{"formula": "LiCdAs", "sg": "P63mc", "xc": "PET-MAD-S 1.6 (machine-learned potential)", "shear modulus (VRH average) [GPa]": 27.26, "Hill-averaged Young's modulus [GPa]": 68.49, "elastic constant C11 [GPa]": 98.27, "elastic constant C12 [GPa]": 36.62, "elastic constant C13 [GPa]": 20.12, "elastic constant C33 [GPa]": 77.94}
{"formula": "NaAgBr₆", "sg": "R3̄", "xc": "PET-MAD-S 1.6 (machine-learned potential)", "remark": "doubtful: the cell is unstable against strain in DFT", "shear modulus (VRH average) [GPa]": 3.05, "Hill-averaged Young's modulus [GPa]": 8.66, "elastic constant C11 [GPa]": 25.21, "elastic constant C12 [GPa]": 17.82, "elastic constant C13 [GPa]": 15.35, "elastic constant C33 [GPa]": 20.62}
{"formula": "GaAl4N2As3", "sg": "I-4m2", "xc": "GGA-PBEsol", "shear modulus (VRH average) [GPa]": 46.86, "Hill-averaged Young's modulus [GPa]": 121.7, "elastic constant C11 [GPa]": 167.6, "elastic constant C12 [GPa]": 76.22, "elastic constant C13 [GPa]": 81.09, "elastic constant C33 [GPa]": 113.3}
{"formula": "FeZn5", "sg": "R32", "xc": "SevenNet-l3i5 (machine-learned potential)", "remark": "not the ground state", "shear modulus (VRH average) [GPa]": 26.24, "Hill-averaged Young's modulus [GPa]": 72.25, "elastic constant C11 [GPa]": 129.4, "elastic constant C12 [GPa]": 84.89, "elastic constant C13 [GPa]": 76.66, "elastic constant C33 [GPa]": 144.6}
{"formula": "MgCd₂STe₂", "sg": "I4̄m2", "xc": "PET-OMAD-S (machine-learned potential)", "shear modulus (VRH average) [GPa]": 12.54, "Hill-averaged Young's modulus [GPa]": 34.31, "elastic constant C11 [GPa]": 67.73, "elastic constant C12 [GPa]": 25.21, "elastic constant C13 [GPa]": 37.77, "elastic constant C33 [GPa]": 52.99}
{"formula": "stannite Ag₂CdGeSe₄", "xc": "PET-OMAD-S (machine-learned potential)", "shear modulus (VRH average) [GPa]": 14.41, "Hill-averaged Young's modulus [GPa]": 39.67, "elastic constant C11 [GPa]": 64.54, "elastic constant C12 [GPa]": 48.44, "elastic constant C13 [GPa]": 47.14, "elastic constant C33 [GPa]": 67.70}
{"formula": "K₂VMnF₆", "sg": "Fm3̄m", "xc": "GGA-PBEsol", "shear modulus (VRH average) [GPa]": 27.49, "Hill-averaged Young's modulus [GPa]": 73.43, "elastic constant C11 [GPa]": 136.7, "elastic constant C12 [GPa]": 43.24, "elastic constant C44 [GPa]": 19.00, "maximum atom-resolved spin moment [Bohr magnetons]": 4.354}
{"formula": "LaLuY₂O₆", "sg": "Pm", "xc": "GGA-PBEsol", "shear modulus (VRH average) [GPa]": 43.12, "Hill-averaged Young's modulus [GPa]": 117.4, "highest Γ-point phonon frequency of the simulation cell [1/cm]": 575.7, "energy relative to the composition-weighted average of LaYO₃ and LuYO₃ in their P2/m forms [meV per atom]": 2.791, "isotropic Poisson ratio (VRH)": 0.361, "isotropic aggregate VP [km/s]": 5.287}
{"formula": "Ra₂LaPO₆", "sg": "Fm3̄m", "xc": "r²SCAN", "shear modulus (VRH average) [GPa]": 72.93, "Hill-averaged Young's modulus [GPa]": 187.8, "isotropic Poisson ratio (VRH)": 0.287, "isotropic aggregate VP [km/s]": 5.432, "isotropic aggregate VS [km/s]": 2.967}
{"formula": "Zr2InAl", "sg": "I-4m2", "xc": "MACE-MPA-0 (machine-learned potential)", "shear modulus (VRH average) [GPa]": 45.98, "Hill-averaged Young's modulus [GPa]": 120.6, "elastic constant C11 [GPa]": 160.6, "elastic constant C12 [GPa]": 137.0, "elastic constant C13 [GPa]": 56.62, "elastic constant C33 [GPa]": 156.5}
{"formula": "CoCu₈", "sg": "I4/mmm", "xc": "EAM (force field)", "shear modulus (VRH average) [GPa]": 50.94, "Hill-averaged Young's modulus [GPa]": 135.7, "elastic constant C11 [GPa]": 222.6, "elastic constant C12 [GPa]": 63.10, "elastic constant C13 [GPa]": 116.8, "elastic constant C33 [GPa]": 169.1}
{"formula": "Ca₃AlO", "sg": "Pm3̄m", "xc": "MACE-MPA-0 (machine-learned potential)", "shear modulus (VRH average) [GPa]": 29.80, "Hill-averaged Young's modulus [GPa]": 74.29, "elastic constant C11 [GPa]": 69.85, "elastic constant C12 [GPa]": 38.27, "elastic constant C44 [GPa]": 45.54, "isotropic Poisson ratio (VRH)": 0.246}
{"formula": "Pd₅InGe", "sg": "P4/mmm", "xc": "MACE-MPA-0 (machine-learned potential)", "shear modulus (VRH average) [GPa]": 48.54, "Hill-averaged Young's modulus [GPa]": 130.2, "elastic constant C11 [GPa]": 185.5, "elastic constant C12 [GPa]": 114.1, "elastic constant C13 [GPa]": 112.0, "elastic constant C33 [GPa]": 183.7}
{"formula": "NbIrCuAl", "sg": "F4̄3m", "xc": "r²SCAN", "shear modulus (VRH average) [GPa]": 39.05, "Hill-averaged Young's modulus [GPa]": 110.5, "elastic constant C11 [GPa]": 227.2, "elastic constant C12 [GPa]": 207.6, "elastic constant C44 [GPa]": 88.67, "isotropic Poisson ratio (VRH)": 0.414}
{"formula": "InGaAl₂Sb₄", "sg": "Amm2", "xc": "PET-MAD-S 1.6 (machine-learned potential)", "shear modulus (VRH average) [GPa]": 24.10, "Hill-averaged Young's modulus [GPa]": 61.78, "isotropic Poisson ratio (VRH)": 0.282, "Vickers hardness (empirical model) [GPa]": 3.638, "isotropic aggregate VP [km/s]": 4.022, "isotropic aggregate VS [km/s]": 2.216}
{"formula": "LaZnGa₂", "sg": "P4/mmm", "xc": "SevenNet-0 (machine-learned potential)", "shear modulus (VRH average) [GPa]": 24.63, "Hill-averaged Young's modulus [GPa]": 64.84, "elastic constant C11 [GPa]": 77.27, "elastic constant C12 [GPa]": 47.33, "elastic constant C13 [GPa]": 48.76, "elastic constant C33 [GPa]": 87.18}